Computed values

| compound | case | method | mean Born effective charge of Gd [e] | mean Born effective charge of Hf [e] | mean Born effective charge of Zr [e] | mean Born effective charge of O [e] | mean Born effective charge of F [e] |
|---|---|---|---|---|---|---|---|
| Gd/F co-substituted tetragonal Hf0.5Zr0.5O2 of space group P42/nmc, with Gd on 12.5% of cation sites and F on 6.25% of anion sites | 0 GPa, Hf14Zr14Gd4O60F4 quasirandom supercell, single configuration | r2SCAN+rVV10 | 4.02 | 5.23 | 5.35 | -2.63 | -1.56 |